DFT results

According to ωB97M-V//ωB97X-D3(BJ), the gas-phase dissociation AlMe(OMe) → Al(OMe) + CH3 (remark: not checked against measurements) has a bond strength (BDE, 0 K) of 1.24 eV.
According to r2SCAN-D4//ωB97X-D3(BJ), bond scission in a free MoO(NH<sub>2</sub>) molecule to form MoO and NH<sub>2</sub> (remark: not checked against measurements) has a bond strength (BDE, 0 K) of 3.89 eV.